Computed values

Compound, Symmetry, Method, Remark, Mixing energy relative to InAl₂NAs₂ and InGa₂NAs₂ in the Cm structure [meV/atom]
In₂Al₃GaN₂As₄, P1, DFT (r2SCAN), doubtful: it includes the strain energy of another functional's geometry, 2.590
InAlGaNAs₂, P1, hybrid DFT (HSE06), doubtful: it includes the strain energy of another functional's geometry, 11.55